Computed values

Ba3Sr3Ge4 (Amm2, No. 38); r2SCAN meta-GGA; cell volume per atom: 34.8 Å³/atom
Ba2NpO5 (C2/c); r2SCAN meta-GGA; cell volume per atom: 18.0 Å³/atom